First-principles data

[RPBE ΔSCF on r²SCAN+rVV10 geometries] clean Co(0001) surface, surface Co atom (bonded to 9 Co, and to F of the adsorbate; 0.1 Å above the adsorbate-free surface's top heavy atom; one of 3 alike) beside reacted CF2 (split into CF (on Co) and F (on Co)), coverage 1.19 per nm² (remark: its lab check passed, but had no case like this; its calibration, in a metal, may not carry over; other products may be lower; about the mean of a spin-split line): binding energy of the Co 2p3/2 photoemission line (zero at the Fermi level, calibrated using one measured line) = 778.12 eV